Calculated properties

formula	space group	theory	energy below which phonons contribute half of the electrical resistivity at 77 K [meV]
Cr3Si-type Zr3Hg	-	PBEsol + SOC	16
VB3	C2/m, No. 12	r2SCAN meta-GGA	32
ZrGeSb	P4/nmm, No. 129	PBEsol + SOC	15
BaCuIn2Ge	I4mm	r2SCAN meta-GGA	11
MAX-phase Ti2GaC	-	r2SCAN meta-GGA	13
CaBe13	Fm-3c, No. 226	r2SCAN meta-GGA	27
SrIrP	P2_13, No. 198	r2SCAN meta-GGA	11
SrAlSi	P-6m2	r2SCAN meta-GGA	12
Ca4PtZn3	Pmm2	r2SCAN meta-GGA	9.7
SrPd4B	Pnma, No. 62	r2SCAN meta-GGA	10
YPtIn	P-62m	r2SCAN meta-GGA	11
Sc4SbTe3	I4/mmm, No. 139	PBEsol + SOC	11
ScAu2	I4/mmm, No. 139	r2SCAN meta-GGA	9.4
YAu2Si2	I4/mmm, No. 139	PBEsol + SOC	8.6
Ti5Ge3C	P6_3/mcm, No. 193	r2SCAN meta-GGA	14
Sc2PtAuGe2	P3m1, No. 156	PBEsol + SOC	9.5